Simulation summary

When an In atom (bonded to 5 O; to 6 O without the defect; 2.54 Å from the defect) at an O vacancy (charge +2; the missing O was bonded to 1 In, 1 Ga and 1 Zn; nearest metals Zn at 2.1 Å, In at 2.5 Å, Ga at 3.0 Å, Ga at 3.1 Å and Ga at 3.5 Å) in InGaZnO4 (amorphous, quench rate = 270 K/ps) is calculated with HSE06 on r2SCAN geometries (remark: such values missed their lab check, which had only other elements; a learned potential made the glass), the ¹¹⁵In NMR quadrupolar coupling parameter C_Q is 316 MHz.